Calculated properties

r2SCAN+rVV10 shifted to the HSE06 gap gives NaAgIn2S4 [I-4] a calculated onset–gap separation (E_onset − E_gap) of 0.10 eV, a direct absorption onset at α = 10 μm⁻¹ of 3.37 eV, a direct absorption coefficient at 589 nm of 0.00 per μm and an ideal PCE at 0.5 μm absorber thickness (direct transitions only) of 15.4 %.

r2SCAN gives GdGaF6 [R-3] a mean Bader effective charge QB of Gd of 2.40 e, a mean Bader effective charge QB of Ga of 2.23 e and a mean Bader effective charge QB of F of -0.77 e.

r2SCAN predicts that VRhPt [Cmcm] has an absorption cross section per unit volume of a small sphere in water from 400 to 700 nm of 7.5 μm²/μm³ and an absorption cross section per unit volume of a small sphere in water from 700 to 1350 nm of 2.7 μm²/μm³.

r2SCAN predicts that SrMn3Al9 [C2/m] has a fractional change in magnetic moment per fractional change in volume of 1.23 and a modulus of hydrostatic compression of 77.6 GPa.